Simulation summary

SiO2 on (1-100)-oriented SiC (4H polytype), O atom (bonded to 1 C at 1.26 Å and 1 Si at 1.74 Å with an angle of 134°; bonded to the added C; 1.2 Å into the amorphous SiO2 from the interface) at interstitial C (charge 0; 1.1 Å into the amorphous SiO2 from the interface) in a stack by PBEsol ΔSCF on HSE06 geometries (remark: atoms' shifts narrowly missed their lab check; one small model of the interface) → O 1s core-level shift with respect to the mean binding energy in the interior of a-SiO2 without the defect 0.88 eV, initial-state component of the O 1s binding-energy shift, referenced to the average peak position inside the pristine a-SiO2 1.80 eV, final-state shift ΔEFS(O 1s) vs. the mean line inside a-SiO2 without the defect -0.92 eV
HZO (HfZrO4) (space group Pc, no. 7), strontium replacing hafnium next to tungsten replacing hafnium, polar orthorhombic phase, Hf and Zr in alternate (001) planes, charge 0, atom: O with 1 W at 1.79 Å, 1 Zr at 2.32 Å and 1 Sr at 2.48 Å, 1.8 Å from the defect by PBEsol ΔSCF on r²SCAN geometries (remark: such values missed their lab check) → ΔEB(O 1s) relative to the same site in the perfect lattice 0.96 eV, O 1s BE shift referenced to the mean over O sites in the pristine host 0.73 eV